Computed values

PBE0 predicts that Cd2SiGeP2As2 [P1, triclinic] has a calculated band gap of 2.3 eV.